First-principles data

PET-MAD-S 1.6 (machine-learned potential) predicts that ordered Ga0.5Al0.5Sb0.75As0.25 (#42) has an E_f of -0.30 eV atom⁻¹.

PET-MAD-S 1.6 (machine-learned potential) predicts that GaInS3 (#155) has an E_f of -0.69 eV atom⁻¹.

DFT (PBE) predicts that SnRuPb2O6 (#87) has an E_f of -1.13 eV atom⁻¹.

SevenNet-0 (machine-learned potential) predicts that Nb3O7F (#65) has an E_f of -2.62 eV atom⁻¹.

PBE+D3(BJ) gives tetradymite-type Bi2Se2Te an E_f of -0.31 eV atom⁻¹. Measurements on it find a formation enthalpy of -128 kJ/mol.

r2SCAN+SOC gives a sheet of SnTiSSe3 (#6) (thickness 1 layer) (remark: doubtful: it includes the strain energy of another functional's geometry) an E_f of -0.82 eV atom⁻¹.

DFT (PBE) predicts that CoMnTi2 (#123) (remark: doubtful: it includes the strain energy of another functional's geometry) has an E_f of -0.36 eV atom⁻¹.

revPBE predicts that MoTiSr2BaO8 (#160) (remark: doubtful: it includes the strain energy of another functional's geometry) has an E_f of -2.65 eV atom⁻¹.

rSCAN gives a sheet of Bi2Sb4Te5Se4 (remark: doubtful: it includes the strain energy of another functional's geometry) an E_f of -0.21 eV atom⁻¹.

vdW-DF-C09 predicts that ordered InP0.375As0.25Sb0.375 (#6) (remark: doubtful: it includes the strain energy of another functional's geometry) has an E_f of -0.10 eV atom⁻¹.

DFT (PBEsol) gives TiSiC2 (P63mc) an E_f of -0.10 eV atom⁻¹.

DFT (PBEsol) gives CuPt-type GaAs0.5Sb0.5 an E_f of -0.18 eV atom⁻¹.